{"formula": "monoclinic Na21Sr2O(CN2)11(NH2)", "sg": "No. 8", "xc": "HSE", "theoretical band gap with spin-orbit coupling [eV]": 4.18}
{"formula": "triclinic Sr7Ag7CuHgAs8O32", "sg": "No. 1", "xc": "r2SCANh", "theoretical band gap with spin-orbit coupling [eV]": 1.77, "density [g/cm³]": 5.48, "energy above competing phases [meV/atom]": 51}